DFT results

CrRhF6 (P312, #149), temperature: 300 / HSE06 / four-phonon scattering rate normalized to the total rate for heat-carrying phonons at 300 K (BTE at the HSE06 level) 6.1 % / Λ50 at 300 K (phonon BTE, HSE06) 62.8 nm
MnCr2O4 (Fd-3m, #227), temperature: 300, grain: 20 / HSE06 / four-phonon scattering rate normalized to the total rate for heat-carrying phonons at 300 K (BTE at the HSE06 level) 3.5 % / Λ50 at 300 K (phonon BTE, HSE06) 156.3 nm
Ca2ZnSiTe (P63/mmc, #194), temperature: 300 / HSE06 / four-phonon scattering rate normalized to the total rate for heat-carrying phonons at 300 K (BTE at the HSE06 level) 6.4 % / Λ50 at 300 K (phonon BTE, HSE06) 23.6 nm
CrF2 (P42/mnm), temperature: 300 / HSE06 / four-phonon scattering rate normalized to the total rate for heat-carrying phonons at 300 K (BTE at the HSE06 level) 31.1 % / Λ50 at 300 K (phonon BTE, HSE06) 12.6 nm
ThV(BO3)2 (R-3, #148), temperature: 300, grain: 50 / HSE06 / four-phonon scattering rate normalized to the total rate for heat-carrying phonons at 300 K (BTE at the HSE06 level) 6.0 % / Λ50 at 300 K (phonon BTE, HSE06) 31.6 nm / bulk-normalised phonon thermal conductivity κph/κph,bulk at grain size d = 50 nm and T = 300 K (HSE06) 61 %
GdCuO2 (P63/mmc, #194), temperature: 300 / HSE06 / four-phonon scattering rate normalized to the total rate for heat-carrying phonons at 300 K (BTE at the HSE06 level) 9.3 % / Λ50 at 300 K (phonon BTE, HSE06) 158.9 nm
CuCrO2 (P63/mmc), temperature: 300 / HSE06 / four-phonon scattering rate normalized to the total rate for heat-carrying phonons at 300 K (BTE at the HSE06 level) 9.6 % / Λ50 at 300 K (phonon BTE, HSE06) 186.5 nm
delafossite CuFeO2 (R-3m, #166), temperature: 300 / HSE06 / four-phonon scattering rate normalized to the total rate for heat-carrying phonons at 300 K (BTE at the HSE06 level) 9.5 % / Λ50 at 300 K (phonon BTE, HSE06) 119.7 nm
Mg7CrS8 (I4/mmm, #139), temperature: 300 / HSE06 / four-phonon scattering rate normalized to the total rate for heat-carrying phonons at 300 K (BTE at the HSE06 level) 15.4 % / Λ50 at 300 K (phonon BTE, HSE06) 70.8 nm
Cr4Al (R-3m, #166), temperature: 300 / HSE06 / four-phonon scattering rate normalized to the total rate for heat-carrying phonons at 300 K (BTE at the HSE06 level) 7.0 % / Λ50 at 300 K (phonon BTE, HSE06) 53.7 nm
TbCu3FeTi3O12 (R-3, #148), temperature: 300 / HSE06 / four-phonon scattering rate normalized to the total rate for heat-carrying phonons at 300 K (BTE at the HSE06 level) 15.8 % / Λ50 at 300 K (phonon BTE, HSE06) 3.9 nm
AgCuVO4 (Pnma, #62), temperature: 300 / HSE06 / four-phonon scattering rate normalized to the total rate for heat-carrying phonons at 300 K (BTE at the HSE06 level) 23.7 % / Λ50 at 300 K (phonon BTE, HSE06) 5.1 nm
A-site-ordered spinel CuInCr4S8, temperature: 300 / HSE06 / four-phonon scattering rate normalized to the total rate for heat-carrying phonons at 300 K (BTE at the HSE06 level) 6.1 % / Λ50 at 300 K (phonon BTE, HSE06) 172.3 nm
calcite-type FeBO3 (R-3c, #167), temperature: 300 / HSE06 / four-phonon scattering rate normalized to the total rate for heat-carrying phonons at 300 K (BTE at the HSE06 level) 3.9 % / Λ50 at 300 K (phonon BTE, HSE06) 30.2 nm
Fe2SiO4 (Pnma), temperature: 300 / HSE06 / four-phonon scattering rate normalized to the total rate for heat-carrying phonons at 300 K (BTE at the HSE06 level) 10.0 % / Λ50 at 300 K (phonon BTE, HSE06) 11.6 nm
Na2PbNiO4 (C2/c), temperature: 300 / HSE06 / four-phonon scattering rate normalized to the total rate for heat-carrying phonons at 300 K (BTE at the HSE06 level) 14.5 % / Λ50 at 300 K (phonon BTE, HSE06) 33.6 nm
rocksalt NiO, temperature: 300 / HSE06 / four-phonon scattering rate normalized to the total rate for heat-carrying phonons at 300 K (BTE at the HSE06 level) 9.0 % / Λ50 at 300 K (phonon BTE, HSE06) 166.2 nm
CuBeO2 (P42/mmc), temperature: 300 / HSE06 / four-phonon scattering rate normalized to the total rate for heat-carrying phonons at 300 K (BTE at the HSE06 level) 3.5 % / Λ50 at 300 K (phonon BTE, HSE06) 68.9 nm / ΔκL/κL from natural to isotopically pure composition (HSE06, 300 K) 5.0 %
SrCoN (P4/mmm), temperature: 300 / HSE06 / four-phonon scattering rate normalized to the total rate for heat-carrying phonons at 300 K (BTE at the HSE06 level) 11.1 % / Λ50 at 300 K (phonon BTE, HSE06) 47.5 nm
Rb2Mn3S4 (Ibam, #72), temperature: 300 / HSE06 / four-phonon scattering rate normalized to the total rate for heat-carrying phonons at 300 K (BTE at the HSE06 level) 18.0 % / Λ50 at 300 K (phonon BTE, HSE06) 5.4 nm
CuMg5O6 (C2/m, #12), temperature: 300 / HSE06 / four-phonon scattering rate normalized to the total rate for heat-carrying phonons at 300 K (BTE at the HSE06 level) 7.7 % / Λ50 at 300 K (phonon BTE, HSE06) 16.9 nm / ΔκL/κL from natural to isotopically pure composition (HSE06, 300 K) 6.2 %
CaCo6O12 (P-1), temperature: 300 / HSE06 / four-phonon scattering rate normalized to the total rate for heat-carrying phonons at 300 K (BTE at the HSE06 level) 4.1 % / Λ50 at 300 K (phonon BTE, HSE06) 42.3 nm